Computed values

r2SCAN predicts that the zirconium copper sulfide Zr3CuS (space group Cmcm, no. 63) has a shear modulus of 42 GPa and a Young's modulus of 114 GPa.
r2SCAN gives cadmium metagermanate ilmenite (space group R-3, no. 148) an energy of formation of -1.63 eV per atom.
r2SCAN predicts that CrGeO2 (space group R-3m, no. 166) has a shear modulus of 73 GPa and a Young's modulus of 189 GPa.
r2SCAN+rVV10 gives Na2Te2O7 (space group Imma, no. 74) a net moment of 0.00 μB per atom.